Within DFT-r2SCAN, Sn on Hf's site next to a vacancy of O in monoclinic HfO2 (P21/c) (charge -2, on the O site with 3 Hf at 2.04 to 2.14 Å, atom: Hf with 6 O at 2.05 to 2.27 Å, 2.0 Å from the defect) (remark: the vacancy's electrons may be shared out unevenly) is found to have a Hf Bader charge q (ground state) of 2.36 e and a defect-induced change in the Bader charge on hafnium of -0.29 e.